Task: estimate the r²SCAN result for BaIr2O6 (space group R3).
Answer: energy of formation -1.4 eV per atom

Q: What does r²SCAN give for trigonal Ni₂KS₂ (space group #164) (remark: the magnetic order is undecided)?
A: The largest atomic moment is 0.12 μB, the magnetisation is 0.04 T, the size of the spin polarisation at Fermi level is 20 % and the lead of parallel spins over the best other order is 0.0 meV per magnetic atom.

Q: What does r²SCAN give for orthorhombic Si₂CN₄ (space group #41)?
A: The net moment is 0.0 μB per atom.

Task: estimate the r²SCAN result for Ag16In8Al8OSe31 (space group P1).
Answer: net moment 0.0 μB per atom

Q: What does HSE06 give for monoclinic InBi₂S₄Cl (space group #12)?
A: The calculated band gap is 2.3 eV.

Q: What does r2SCAN+rVV10 give for tetragonal ErNaS₂ (space group #141)?
A: The density is 4.96 g/cm³ and the energy above competing phases is 36 meV/atom.

Task: estimate the r2SCAN+rVV10 result for tetragonal Ga₅AgTe₈ (space group #111).
Answer: energy of formation -0.3 eV per atom

Q: What does r2SCAN+rVV10 give for cubic HgF₂ (space group #225)?
A: The net moment is 0.0 μB per atom.

Task: estimate the HSE06 result for monoclinic ZrHfSeS₅ (space group #6).
Answer: calculated band gap 1.8 eV

Q: What does r2SCAN+rVV10 give for the (10-12) surface of Y5CuPb3 (space group P63/mcm)?
A: The surface energy is 1.2 J/m².

Q: What does r2SCAN+U give for the (100) surface of Sr2NiWO6 (space group I4/m)?
A: The ionization potential is 6.0 eV.

Q: What does r²SCAN give for orthorhombic GaAgTeSe (space group #24)?
A: The volume is 28 Å³ per atom.

Q: What does r²SCAN give for tetragonal AlPdSc₂ (space group #123)?
A: The volume is 19 Å³ per atom.

Task: estimate the RPBE result for tetragonal Bi₄SnIn₄(301) surface (space group #87) (remark: relaxed again to a c axis 6% longer than its try's).
Answer: adsorption energy of CO by RPBE 0.00 eV

Task: estimate the r²SCAN result for TiTaN (space group P4/nmm).
Answer: shear modulus 100 GPa and Young's modulus 265 GPa

Task: estimate the r2SCAN+rVV10 result for LaAsS (space group Pnma).
Answer: density 5.74 g/cm³, energy above competing phases -101 meV/atom, cohesive energy 5.38 eV/atom and states at Fermi level 0.00 per eV per atom

Task: estimate the r²SCAN result for monoclinic Tl₃LiO₂ (space group #12).
Answer: density-of-states mass of the electrons 1.85 mₑ, density-of-states mass of the holes 1.63 mₑ, mean hole mass in r2SCAN 1.00 mₑ, electrons' least distance to the next band, among the states near their edge 0.38 eV, electron mass in the lightest direction 0.30 mₑ and electron mass in the heaviest direction 0.64 mₑ

Q: What does r2SCAN+rVV10 give for tetragonal Cr₂BiGdO₈ (space group #119) (remark: the magnetic order is undecided)?
A: The largest atomic moment is 6.87 μB, the magnetisation is 0.35 T and the lead of parallel spins over the best other order is 0.0 meV per magnetic atom.

Q: What does r2SCAN+rVV10 give for the neutral Se vacancy in orthorhombic ScBiSe₃ (space group #62)?
A: The change of the net moment by a vacancy is 0.00 μB.

Q: What does derived from HSE06, and from the study of doping limits (r2SCAN, against HSE06's band edges) give for CuAs2 (space group P21/c)?
A: The span between the two doping limits is 1.29 eV.

Task: estimate the r²SCAN result for rock-salt CaTe (space group Fm-3m).
Answer: density 4.29 g/cm³, energy above competing phases -1006 meV/atom and cohesive energy 4.10 eV/atom
Experimentally, it has a density of 4.33 g/cm³ (B1) and a cohesive energy of 662 kJ/mol (heats of formation).

Q: What does r²SCAN give for orthorhombic CoBaSi₂ (space group #63)?
A: The volume is 21 Å³ per atom.

Q: What does r2SCAN+rVV10 give for monoclinic ZnCu₂GeTe₂S₂ (space group #5)?
A: The volume is 22 Å³ per atom.

Task: estimate the r²SCAN result for the neutral O vacancy in cubic TiCd₂O₄ (space group #227).
Answer: change of the net moment by a vacancy 0.00 μB